According to DFT (PBE), monoclinic WNbMo$_2$ in P2/m, No. 10 has a theoretical band gap E$_g$ of 0.00 eV. According to DFT (PBEsol), trigonal CaZnSe$_2$ in P3m1, No. 156 has a theoretical band gap E$_g$ of 1.28 eV. At the DFT (PBE) level, ε-HfH$_2$ (-1.6% (001) biaxial strain) shows a theoretical band gap E$_g$ of 0.00 eV. When TiB2 (P6/mmm) at ambient pressure is measured, the band gap is 0 eV (a metal, no gap). According to MS2, AlB2-type TiB$_2$ (at a pressure of 5 GPa) has a theoretical band gap E$_g$ of 0.00 eV. In the lab, NiB (Cmcm) at ambient pressure shows a band gap of 0 eV (metallic, no gap). According to DFT-LDA, CrB-type NiB (at a pressure of 6 GPa) has a theoretical band gap E$_g$ of 0.00 eV. As measured, CdSe (sphalerite, F-43m) at ambient pressure has a band gap of 1.7 eV (300 K, direct). According to HSE06 hybrid DFT, sphalerite-type CdSe (at a pressure of 4 GPa) has a theoretical band gap E$_g$ of 1.39 eV. At the PBE0 level, marcasite FeS$_2$ (at a pressure of 15 GPa) (remark: doubtful: the step to a band edge, which was taken from another method's bands, may not hold here) shows a theoretical band gap E$_g$ of 2.83 eV. As measured, unstrained AlAs (F-43m) has a band gap of 2.16 eV (298 K). At the AM05 level, zinc blende AlAs in F$\bar{4}$3m, No. 216 (under uniaxial strain of -3.6% in the [110] direction) shows a theoretical band gap E$_g$ of 1.07 eV.